Rh (001)/AlF3 (01−12) (rhombohedral trifluoride structure) by r2SCAN+rVV10 with HSE06 band edges => electron barrier height 2.45 eV
tetragonal InGaP2 (100) [zincblende (110)] grown on tetragonal ZnSnP2 (110) by r2SCAN+rVV10 => ideal work of adhesion 1.90 J/m^2, d_min across the interface 2.34 angstrom, interface dipole potential step 0.10 eV
SiGe (Ge fraction 0.96875)/Si heterojunction on Ge(001) by HSE06 + spin-orbit coupling => CBO (Si relative to Si0.03125Ge0.96875) -0.767 eV, VBO (Si0.03125Ge0.96875 relative to Si) 0.503 eV, calculated band gap of Si0.03125Ge0.96875 0.733 eV, calculated band gap of Si 0.469 eV
monoclinic AlNbO4 (001) grown on tetragonal ZrO2 (101) by r2SCAN+rVV10 => ideal work of separation (W_sep) 1.75 J/m^2, minimum atom–atom distance between film and substrate 2.02 angstrom, interface dipole barrier 0.34 eV